Crystal	Symmetry	Case	Functional	Remark	log10 diffusivity (m²/s, T = 100 °C)	log10 diffusivity (m²/s, T = 400 °C)	log10 diffusivity (m²/s, T = 800 °C)	Arrhenius activation energy Ea of diffusion at 400 °C [eV]	Base-10 logarithm of the Arrhenius prefactor for diffusion in m²/s at 400 °C
Nb	#229	interstitial H diffusion, tunneling neglected	RPBE + harmonic transition-state theory on rescaled r2SCAN geometries and vibrations	the same calculation in r2SCAN missed its lab check on activation energies; rough, as the barrier is comparable to kT	-8.6	-7.7	-7.3	0.14	-6.7
OsAl	#221	interstitial F diffusion	PBEsol + harmonic transition-state theory on rescaled r2SCAN geometries and vibrations	not checked against measurements; most of the impurity would be trapped at vacancies, so a measured diffusivity would be lower	-12.1	-9.9	-8.8	0.37	-7.1